Calculated properties

With the Bethe-Salpeter equation (on r²SCAN's bands, from G0W0's gap), we obtain for As8O13 [R3m] (gap: G0W0) a computed first bright exciton energy (based on the G0W0 gap) of 5.10 eV.